## cubic BaF2, -1% isotropic strain within the (001) plane
PET-OMAD-S (machine-learned potential) results
directionally averaged lattice thermal conductivity κL at 300 K: 6.221 W/(m·K)
lattice thermal conductivity perpendicular to the c axis at 300 K: 6.230 W/(m·K)
phonon thermal conductivity along the c-axis at 300 K: 6.204 W/(m·K)
isotopically pure lattice thermal conductivity κ_pure at 300 K, averaged over x, y and z: 6.236 W/(m·K)
measured: unstrained BaF2 (Fm-3m): thermal conductivity 0.109 W/(cm K) (single crystal, 305 K); unstrained BaF2 (cubic, Fm-3m): thermal conductivity 11.7 W/(m K) (286 K); unstrained BaF2 (fluorite, Fm-3m): thermal conductivity 12 W/(m K) (300 K)

## ordered Cd2SnSe0.5Te2.5 (space group P3m1)
mBEEF results
mean atomic volume: 28.4 Å3/atom

## KSrRhH6 (space group F-43m)
r²SCAN+D3(BJ)-ATM results
electron effective mass: 0.59 m0

## SrYAlGa3 (space group R3m)
r²SCAN+D3(BJ) results
E_form: -0.51 eV atom⁻¹